Compound & System & Method & Remark & Average I–Si ICOHP of added I bonded to 1 Si [eV] & Mean ICOBI per I–Si bond, added I with 1 Si neighbors \\
\hline
Si(111):H, one H on each top Si atom, after substituting I for 2.6 H per nm² & 1.15 nm² surface cell & r2SCAN+rVV10 & from a provisional projection & -5.21 & 0.92 \\